When a neutral molybdenum-site vacancy (V$_\text{Mo}$) (site 2 of 2) in tetragonal Mo$_{3}$W$_{5}$ (space group P4/mmm) (32-site supercell) is calculated with OFR2, the density of states within about 0.4 eV of the Fermi level is 0.582 states/eV per atom.
We ran DFT (LDA) on a substitutional copper impurity at the nickel site (Cu$_\text{Ni}$) in rhombohedral Ni$_{3}$Mg$_{2}$As (space group R$\bar{3}$m) (1/12 substitution) and found that its density of states within about 0.4 eV of the Fermi level is 0.504 states/eV per atom.
When hexagonal CuY$_{3}$Mg$_{3}$Ge$_{2}$ (space group P$\bar{6}$2m) is calculated with DFT-HSE06, the density of states within about 0.4 eV of the Fermi level is 0.257 states/eV per atom.
When α-FeSi$_{2}$ is calculated with PBEsol+SOC, the density of states within about 0.4 eV of the Fermi level is 0.406 states/eV per atom.
We ran DFT-r2SCAN on a neutral native copper interstitial (Cu$_\text{i}$) in monoclinic CuAu$_{8}$Ge$_{2}$ (space group C2/m) (33-site supercell) (remark: doubtful: the cells may differ in a second way, such as a distortion that only some of them made, so their differences needn't come from the stated change) and found that its density of states within about 0.4 eV of the Fermi level is 0.294 states/eV per atom.
We ran SOGGA on a neutral P vacancy (next to 3 Pt) in La2PtPdP2 (space group P-6m2) (24-atom cell) and found that its density of states within about 0.4 eV of the Fermi level is 0.447 states/eV per atom.
When a substitutional aluminum impurity at the boron site (Al$_\text{B}$) in tetragonal Rh$_{5}$Sc$_{2}$B$_{2}$Si (space group P4/mbm) (1/8 substitution) is calculated with rMS-RPBEl, the density of states within about 0.4 eV of the Fermi level is 0.265 states/eV per atom.
We ran optB88-vdW on Pt substituting for Ta in Ta2Si (space group I4/mcm) (1 in 16) and found that its density of states within about 0.4 eV of the Fermi level is 0.573 states/eV per atom.
We ran HSE12s on a substitutional Ag impurity at the Rh site in CoRh2Sc4Zn (space group R-3m, No. 166) (1 out of 8) and found that its density of states within about 0.4 eV of the Fermi level is 0.415 states/eV per atom.
When a substitutional bismuth impurity at the scandium site (Bi$_\text{Sc}$) in tetragonal CoScBN (space group P4/nmm) (1/8 substitution) is calculated with DFT-r2SCAN, the density of states within about 0.4 eV of the Fermi level is 0.315 states/eV per atom.
We ran DFT-r2SCAN on a neutral native ruthenium interstitial (Ru$_\text{i}$) in hcp Ru (36-site supercell) and found that its density of states within about 0.4 eV of the Fermi level is 0.817 states/eV per atom.
When neutral antimony on the selenium site (Sb$_\text{Se}$) in monoclinic La$_{4}$SbP$_{2}$Se (space group P2/m) (32-site supercell) is calculated with DFT-HSE06, the density of states within about 0.4 eV of the Fermi level is 0.229 states/eV per atom.
We ran DFT-HSE06 on a substitutional silver impurity at the palladium site (Ag$_\text{Pd}$) (11-fold site) in Fe2P-type Pd$_{2}$Ge (16.7% Ag substitution) and found that its density of states within about 0.4 eV of the Fermi level is 0.153 states/eV per atom.
When Ti5TaAl2C4 (space group P-3m1) is calculated with DFT (LDA), the density of states within about 0.4 eV of the Fermi level is 0.354 states/eV per atom.
When a neutral magnesium-site vacancy (V$_\text{Mg}$) in monoclinic Cu$_{9}$ScMg$_{2}$ (space group C2/m) (36-site supercell) is calculated with DFT-PBEsol, the density of states within about 0.4 eV of the Fermi level is 0.458 states/eV per atom.
We ran DFT-PBEsol on a substitutional palladium impurity at the silver site (Pd$_\text{Ag}$) (next to 5 Ag and 7 Al) in monoclinic Al$_{5}$Ag$_{4}$ (space group C2/m) (1/12 substitution) and found that its density of states within about 0.4 eV of the Fermi level is 0.299 states/eV per atom.
We ran rVV10 on a substitutional iodine impurity at the tellurium site (I$_\text{Te}$) (site 1 of 6) in monoclinic In$_{3}$SbTe$_{6}$ (space group P2$_{1}$/m) (1/24 substitution) and found that its density of states within about 0.4 eV of the Fermi level is 0.322 states/eV per atom.
We ran DFT-HSE06 on a substitutional strontium impurity at the tantalum site (Sr$_\text{Ta}$) in trigonal Ta$_{2}$N (space group P$\bar{3}$1m) (1/18 substitution) and found that its density of states within about 0.4 eV of the Fermi level is 0.248 states/eV per atom.
We ran r²SCAN+D3(BJ) on V substituting for Ta (site 2 of 2) in 4Hb-TaSe2 (space group P63/mmc) (6.25% V) and found that its density of states within about 0.4 eV of the Fermi level is 0.421 states/eV per atom, its spin polarisation near the Fermi level is -5.36 % and its largest spin moment on one atom is 1.748 μB.
When Ge substituting for Ga in Y2Ir3Ga (space group R-3m) (1 in 4) is calculated with DFT-PBEsol, the density of states within about 0.4 eV of the Fermi level is 0.627 states/eV per atom.
When Mo3ReS6Se2 (space group Imm2) is calculated with r²SCAN+D3(BJ)-ATM, the density of states within about 0.4 eV of the Fermi level is 0.262 states/eV per atom.
We ran HSEsol on a substitutional antimony impurity at the niobium site (Sb$_\text{Nb}$) in C15 Co$_{2}$Nb (space group Fd$\bar{3}$m) (1/8 substitution) and found that its density of states within about 0.4 eV of the Fermi level is 0.787 states/eV per atom.
When tetragonal Ru$_{2}$MgB$_{2}$ (space group P4/mbm) is calculated with r²SCAN+rVV10, the density of states within about 0.4 eV of the Fermi level is 0.364 states/eV per atom.
When Ti substituting for Hf in HfTaAl4 (space group F-43m) (1 in 4) is calculated with DFT-PBEsol, the density of states within about 0.4 eV of the Fermi level is 0.479 states/eV per atom.